| Crystal | Case | Theory | Remark | Result |
|---|---|---|---|---|
| 4H-silicon carbide | Rh at an interstitial site (Rh_i), 4H polytype, charge +2, spin 1/2, about Cs symmetry, nucleus: Si with 4 C at 1.87 to 1.89 Å, 3.74 Å from the atom with the most spin | HSE06 hybrid DFT | - | Voronoi spin population of the atom 0.017 electrons; s-orbital spin population in the atom's PAW sphere 0.002 electrons; p-projected spin magnetization within the atom's PAW sphere 0.004 electrons; d-projected spin magnetization within the atom's PAW sphere 0.004 electrons |
| silicon-I | pair made of substitutional Pt and substitutional S (Pt_Si–S_Si), charge 0, spin 1, about C3v symmetry, nucleus: Si with 4 Si at 2.35 to 2.36 Å, 6.05 Å from the atom with the most spin, mean of 3 alike | PBEsol on HSE06 geometries | the ground state is unsure; a mean over unlike nuclei or directions; not a gapped ground state in this method; sensitive to the k-mesh | Voronoi spin population of the atom 0.009 electrons |
| monoclinic hafnium oxide | pair made of a Nb dopant on a Hf site and H at an interstitial site (Nb_Hf–H_i), charge +1, spin 1/2, about C1 symmetry, nucleus: Hf with 7 O at 2.04 to 2.24 Å, 3.41 Å from the atom with the most spin | HSE06 hybrid DFT | - | Voronoi spin population of the atom 0.003 electrons; d-projected spin magnetization within the atom's PAW sphere 0.003 electrons |